First-principles data

With r²SCAN, we obtain for a Zn atom (bonded to 4 O; 3.82 Å from the defect) at an O vacancy (charge +2; the missing O was bonded to 4 Zn; nearest metals Zn at 2.3 Å, Zn at 2.7 Å, Zn at 2.8 Å, Zn at 3.4 Å and Zn at 3.7 Å) in amorphous oxide of Ga and Zn in the atomic ratio 1:5 (remark: such values missed their lab check; a learned potential made the glass) a C_Q (e²qQ/h) of ⁶⁷Zn of -26.1 MHz and an asymmetry parameter η of the electric field gradient tensor of 0.75. With PBEsol on r2SCAN+rVV10 geometries, we obtain for perovskite-type SrTiO<sub>3</sub> ((001) film clamped to the lattice of SrMoO3, space group Ima2, pseudocubic axes a ≤ b) (remark: not checked against measurements) an average BEC of O along a of -2.97 e, an average Born effective charge of O along the b axis of -2.97 e and an average Born effective charge of O along the c axis of -3.22 e. With PBEsol on HSE06 geometries, we obtain for Ag on Si's site next to interstitial H in diamond cubic Si (Fd-3m) (charge -1, spin 1/2, about Cs symmetry, nucleus: Si with 3 Si at 2.31 to 2.32 Å and 1 Ag at 2.36 Å, 4.08 Å from the atom with the most spin) (remark: not fully relaxed) a local spin population from Voronoi analysis of 0.013 electrons. With LAK on r2SCAN geometries, we obtain for an O atom (neighbours Ga at 1.89 Å (which has 4 O), In at 2.20 Å (5 O), In at 2.27 Å (6 O), In at 2.34 Å (6 O); 3.32 Å from the defect) at an O vacancy holding one H (charge 0; as H on metal; the missing O was bonded to 1 In and 2 Ga; nearest metals Ga at 1.9 Å, In at 2.1 Å, Ga at 2.1 Å, Ga at 3.1 Å and Ga at 3.6 Å) in amorphous oxide of In and Ga in the atomic ratio 1:5 (remark: a learned potential made the glass; this form is never the stable one in HSE06) a spin-up minus spin-down s-electron count in the atomic PAW sphere of 0.006 electrons and a p contribution to the atom's net spin in its projector augmented-wave (PAW) sphere of 0.048 electrons.